First-principles data

Calculations on the reaction Ru(C2H5)Cp(CO)2(g) + 19/3 O3(g) → Ru(s) + 7 CO2(g) + 2 CO(g) + 5 H2O(g) with ωB97M(2) with measured sublimation enthalpies (remark: the same calculation in ωB97M-V missed its lab check) yield a reaction enthalpy at 298 K of -51.72 eV.

Calculations on the net ALD reaction MoF<sub>5</sub>(g) + 5/2 HCHO(g) → Mo(s) + 5 HF(g) + 5/2 CO(g) with CCSD(T) with measured sublimation enthalpies yield a reaction enthalpy at 298 K of -1.15 eV.

With CCSD(T) with measured sublimation enthalpies and rev-vdW-DF2's formation energy of the solid, we obtain for the reaction Ti(N(CH3)2)4(g) + 2 SiHCl3(g) → TiSi2(s) + 4 CH3NCH2(g) + 6 HCl(g) a reaction enthalpy at 298 K of 8.50 eV.

Calculations on the reaction Rh(EtCp)(CO)2(g) + 2 N2O(g) → Rh(s) + cyclo[C(CHCH3)CHCHCHCH](g) + 2 CO2(g) + 1/2 H2(g) + 2 N2(g) with CCSD(T) with measured sublimation enthalpies yield a reaction enthalpy at 298 K of -5.71 eV.

Calculations on the reaction Ir(acac)(CO)2(g) + 3 (CH3)2NNH2(g) → Ir(s) + 3 CH3NCH2(g) + 3 HCN(g) + 4 CO(g) + 13/2 H2(g) (acac: acetylacetonate) with CCSD(T) with measured sublimation enthalpies yield a reaction enthalpy at 298 K of 6.39 eV.

Calculations on the reaction Al(CH3CH(CH2)CH3)3(g) + RhH(PF3)4(g) → RhAl(s) + 3 CH3C(CH2)CH3(g) + 4 PF3(g) + 2 H2(g) with ωB97M-V with measured sublimation enthalpies and rev-vdW-DF2's formation energy of the solid (remark: this method missed its lab check) yield a reaction enthalpy at 298 K of 1.44 eV.

With ωB97M(2) with measured sublimation enthalpies and rev-vdW-DF2's formation energy of the solid, we obtain for the reaction IrH(PF3)4(g) + SiH3CH3(g) → IrSi(s) + 4 PF3(g) + 3/2 H2(g) + CH4(g) (remark: the same calculation in ωB97M-V missed its lab check) a reaction enthalpy at 298 K of 1.37 eV.